Calculated properties

Within DFT-PBEsol, TaAl6 (#12) is found to have a Ta-site bond length averaged over the 12 nearest neighbours of 2.826 Å. Ta2IrAl5 (C2/m) was studied in DFT-r2SCAN, where its Ta-site bond length averaged over the 12 nearest neighbours equals 2.814 Å.